Calculated properties

With MACE-MPA-0 (machine-learned potential), we obtain for AuInCr₄Se₈ (gold indium chromium selenide) in F4̄3m a bulk modulus of 65 GPa.